Calculated properties

Task: estimate the DD-PBE0 on HSE06 geometries result for Re_Al in alpha-aluminium oxide (charge +1, spin 3/2, about C3 symmetry, nucleus: Al with 6 O at 1.85 to 1.98 Å, 3.53 Å from the atom with the most spin, mean of 3 alike) (remark: the sign means little, as η is near 1).
Answer: ²⁷Al quadrupolar coupling constant -1.47 MHz

Task: estimate the PBEsol on HSE06 geometries result for Sb_N in w-aluminium nitride (charge -1, spin 1/2, about Cs symmetry, nucleus: Al with 4 N at 1.86 to 1.90 Å, 4.92 Å from the atom with the most spin, mean of 2 alike) (remark: the sign means little, as η is near 1).
Answer: ²⁷Al quadrupolar coupling constant -1.93 MHz